monoclinic CoPS<sub>3</sub> (cobalt phosphorus trisulfide) (C2/m, #12); LDA (VWN); density of states within about 0.2 eV of the Fermi level 0.537 states/eV per atom
tetragonal TiNi<sub>6</sub>Ga (P4/mmm, #123), [100]–[001] shear strain: +5.4%; r²SCAN; density of states within about 0.2 eV of the Fermi level 0.751 states/eV per atom; energy relative to the unstrained cell 14.18 meV/atom; shear stress 7.519 GPa
orthorhombic Al<sub>8</sub>P<sub>5</sub>As<sub>3</sub> (Amm2, #38); GGA-PBEsol; static dielectric constant 10.9
orthorhombic C<sub>8</sub>O<sub>4</sub>Te<sub>2</sub> (Pca2<sub>1</sub>, #29); DFT-LDA; electron effective mass 2.37 electron masses
trigonal K<sub>3</sub>BiAs<sub>6</sub>Se<sub>12</sub> (P-3, #147); PET-OMAD-S+D3(BJ) (machine-learned potential); volume 25.4 Å³ per atom
tetragonal Ti<sub>4</sub>TaGe<sub>5</sub> (P4/mmm, #123); SCAN; density of states within about 0.2 eV of the Fermi level 0.572 states/eV per atom
trigonal Ge<sub>2</sub>Sb<sub>2</sub>Se<sub>5</sub> (P-3m1, #164), +1% strain along the [1-100] axis, no transverse cell relaxation; rev-vdW-DF2; mean distance to the nearest neighbour 2.777 Å; shortest distance from Ge to its first shell of neighbours 2.649 Å; longest distance from Ge to its first shell of neighbours 2.843 Å
tetragonal MoNi<sub>5</sub>Al<sub>4</sub> (P4/mmm, #123), (001) plane strained biaxially by +1%; GGA-PBEsol; density of states within about 0.2 eV of the Fermi level 0.625 states/eV per atom; energy relative to the unstrained cell 0.847 meV/atom; mean in-plane stress, positive in tension 1.476 GPa
trigonal Pb<sub>5</sub>MgSeTe<sub>5</sub> (P3m1, #156); r²SCAN; formation energy -0.61 eV per atom
HfTaTi2O8 (C2/m), +3% biaxial strain in the (001) plane; GGA-PBEsol; volume 11.5 Å³ per atom
orthorhombic PbZrO<sub>3</sub> (lead zirconate) (Amm2, #38), [100]–[010] shear strain: +4.5%; HSE; mean distance to the nearest neighbour 2.091 Å; shortest distance from Pb to its first shell of neighbours 2.330 Å; longest distance from Pb to its first shell of neighbours 2.682 Å
MnFeSn (Pnma); GGA-PBEsol; volume 14.5 Å³ per atom